formula & space group & case & theory & longest distance from Zn to its first shell of neighbours [Å] & change in volume [%] \\
\hline
C12H14N4O6Zn & No. 2 & at a pressure of 0.5 GPa & r2SCAN+D3(BJ) & 2.108 & -3.398 \\
Sr4ZnCdO6 & No. 12 & at a pressure of 2 GPa & HSE06 hybrid DFT & 2.133 & -2.125 \\